DFT results

* KAuCl4 (potassium tetrachloroaurate) [P2_1/c], (0 0 1)-oriented surface, 6.0 Å film: r2SCAN VBM depth below vacuum 7.00 eV
* Sr3PdCu, (010) film, about 8 Å thick (on the ordered crystal's own axes): optB88-vdW work function φ 2.80 eV
* AlMo2 [P-3m1]: PET-MAD-S 1.6 (machine-learned potential) (remark: without LO-TO splitting) highest Γ-point phonon frequency 333 cm⁻¹
* MgSe3TeZn3 (11-20) surface [P3m1], 4.1 Å film: HISS (remark: doubtful: it includes the strain energy of another functional's geometry) γ_surf 0.29 J/m2